Simulation summary

Pt3Ge (I4/mcm) was studied in r²SCAN+SOC (remark: The undoped crystal's own electrons and holes change the coefficient by 10 μV/K or more up to 10²¹ per cm³ at 300 K, up to 10²¹ at 600 K and up to 10²¹ at 900 K, and the second set's often at heavier doping and lower temperature too. Those values hang on the overlap, and on giving electrons and holes the same relaxation time. HSE06 gives these bands no gap), where its n_i at 300 K equals 2.8e+20 cm⁻³, its n_i at 600 K equals 4.5e+20 cm⁻³ and its n_i at 900 K equals 7e+20 cm⁻³.
epsilon-InSe (No. 187) was studied in r²SCAN+SOC (remark: The undoped crystal's own electrons and holes change the coefficient by 10 μV/K or more up to 10¹⁸ per cm³ at 900 K, and the second set's often at heavier doping and lower temperature too. Those values hang on the gap, and on giving electrons and holes the same relaxation time. r2SCAN usually makes a gap too narrow. HSE06 gives these bands a gap of 1.13 eV), where its n_i at 600 K equals 4.2e+15 cm⁻³ and its n_i at 900 K equals 1.2e+17 cm⁻³.
Within HSE06+SOC, monoclinic Ba₂ZnBiP (No. 11) is found to have a n_i at 600 K of 9.8e+16 cm⁻³ and a n_i at 900 K of 1.6e+18 cm⁻³.
orthorhombic YIrGe₂ (No. 71) was studied in HSE06+SOC, where its n_i at 300 K equals 4.1e+21 cm⁻³, its n_i at 600 K equals 4.1e+21 cm⁻³ and its n_i at 900 K equals 4.1e+21 cm⁻³.